Calculated properties

When a (11-20)-oriented slab of Sr2AsI (~9 Å thick, indexed on the ordered crystal's axes) is calculated with HSEsol, the theoretical Eg is 1.73 eV.